{"formula": "transition state for the gas-phase protolysis reaction BBr2I + HI → BBrI2 + HBr", "case": "S = 0 pathway", "xc": "ωB97X-D3(BJ)", "breaking boron–bromine bond distance [Å]": 2.13, "order of the breaking boron-bromine bond from Mayer analysis": 0.87, "breaking hydrogen–iodine bond distance [Å]": 1.87, "order of the breaking hydrogen-iodine bond from Mayer analysis": 0.52, "bond-forming B···I distance [Å]": 2.33, "MBO(B···I) for the bond being formed": 0.85}